Calculated properties

formula & space group & case & functional & result \\
\hline
LuRu3B2 & P6/mmm & (11-20) surface & DFT-r2SCAN & E$_{vac}$ − E$_F$ 4.02 eV \\
Co2P2O7 & P21/c & - & r2SCAN+U & D$_{calc}$ 4.09 g cm⁻³; energy above the convex hull of competing phases -15 meV atom⁻¹ \\